Calculated properties

We ran hybrid DFT (HSE06) on the (100) facet of Al1 In2 Sb3 (space group Pmmn) (7.5 Å thin film) (remark: doubtful: it includes the strain energy of another functional's geometry) and found that its specific surface energy is 0.46 J/m^2.
We ran optB88-vdW on Al3 Cu3 Ir2 (space group P3m1) and found that its density of states within about 0.4 eV of the Fermi energy is 0.373 states/eV per atom.
When the (001) facet of C4 O1 Ti5 (space group Immm) (22.8 Å thin film) is calculated with SevenNet-l3i5 (machine-learned potential), the specific surface energy is 3.16 J/m^2.
We ran DFT (PBEsol) on a (111) film of VPd3 (about 11 Å thick) and found that its WF is 5.02 eV.
When La8 O3 Pd2 S1 Se2 (space group C2/m) is calculated with DFT (PBEsol), the density of states within about 0.4 eV of the Fermi energy is 0.579 states/eV per atom and the ΔH_mix relative to La4PdSeS2 (P2/m) and La4PdSeO2 (P2/m) is 32.01 meV per atom.
We ran DFT (r2SCAN) on Cu4 Ge1 La2 P3 (space group P-4m2) and found that its density of states within about 0.4 eV of the Fermi energy is 0.162 states/eV per atom.
When Fe1 Ir2 (space group C2/m) is calculated with DFT (PBEsol) (remark: not the ground state), the unit-cell parameter a is 9.641 Å, the cell parameter along the b axis is 2.684 Å, the length of lattice vector c is 6.244 Å, the calculated density is 18.71 g cm⁻³, the average distance from each atom to its closest neighbor is 2.579 Å and the conventional unit cell angle β is 104.7 deg.
When substitutional Sb on the Ge site (9-fold site) in Ge3 Sr5 (space group I4/mcm) (on 1 of 12 sublattice sites) is calculated with rev-vdW-DF2, the density of states within about 0.4 eV of the Fermi energy is 0.444 states/eV per atom.
When Ba2 H2 Se1 (space group I4/mmm) is calculated with PET-MAD-S 1.6+D3(BJ) (machine-learned potential), the isotropic shear modulus μ (Hill approximation) is 22.04 GPa, the Young's modulus E in the Hill approximation is 54.79 GPa, the Poisson's ratio (Voigt–Reuss–Hill average) is 0.243, the longitudinal wave velocity of the polycrystalline aggregate is 3.607 km s⁻¹, the polycrystalline transverse sound velocity is 2.103 km s⁻¹ and the Debye characteristic temperature from elastic data is 241.8 K.
We ran hybrid DFT (HSE06) on Ca3 O1 S5 (space group Imm2) and found that its calculated density is 2.417 g cm⁻³, its average distance from each atom to its closest neighbor is 2.121 Å, its unit-cell parameter a is 5.524 Å, its cell parameter along the b axis is 14.35 Å, its length of lattice vector c is 5.139 Å and its average O nearest-neighbor distance is 1.698 Å.
When a slab model of the (0001) surface of Co3 Cr1 (film thickness ~8 Å) is calculated with mBEEF (remark: doubtful), the magnetic moment is 0.92 μB/atom.
We ran hybrid DFT (HSE06) on a neutral Pt vacancy defect (site 1 of 3) in Pt5 W1 (space group Cmmm) (36 atoms per supercell) and found that its density of states within about 0.4 eV of the Fermi energy is 0.583 states/eV per atom.